| Formula | Symmetry | System | Functional | Result |
|---|---|---|---|---|
| Sr$_2$Pt$_4$Zn$_3$In | P$\bar{4}$m2, No. 115 | - | OFR2 | density of states within about 0.4 eV of the Fermi level 0.346 states/eV per atom |
| Y$_5$Rh$_2$Pd | Fmmm, No. 69 | neutral antisite rhodium on the yttrium sublattice (9-fold site), 32-atom cell | HSEsol | density of states within about 0.4 eV of the Fermi level 0.642 states/eV per atom |
| CsCl-type cobalt monosilicide | Pm$\bar{3}$m, No. 221 | manganese-for-cobalt substitution, 1 in 16 | MS-B86bl | density of states within about 0.4 eV of the Fermi level 0.326 states/eV per atom; spin polarisation near the Fermi level -14.85 %; net spin moment of the cell 13.6 μB; largest spin moment on one atom 0.956 μB |
| Ti$_3$Si$_2$ | P4/mbm, No. 127 | neutral oxygen interstitial, 30-atom cell | DFT (r2SCAN) | density of states within about 0.4 eV of the Fermi level 0.575 states/eV per atom |
| Y$_6$Sb$_2$AsTe$_3$ | P$\bar{1}$, No. 2 | - | r²SCAN+SOC | density of states within about 0.4 eV of the Fermi level 0.355 states/eV per atom |
| Fe$_6$Co$_5$Pt | P$\bar{3}$m1, No. 164 | ruthenium-for-iron substitution (next to 8 Co and 6 Fe), 1 in 18 | DFT-PBEsol | density of states within about 0.4 eV of the Fermi level 0.929 states/eV per atom; spin polarisation near the Fermi level -55.97 %; net spin moment of the cell 75 μB; largest spin moment on one atom 2.823 μB |
| ZrSn$_3$S$_5$Te$_3$ | P3m1, No. 156 | bromine-for-sulfur substitution (site 1 of 5), 1 in 15 | r²SCAN+SOC | density of states within about 0.4 eV of the Fermi level 0.229 states/eV per atom |
| trigonal CsRbHgF6 | P3m1, No. 156 | neutral Cs_i center, 27-atom supercell | DFT-PBEsol | density of states within about 0.4 eV of the Fermi level 0.566 states/eV per atom |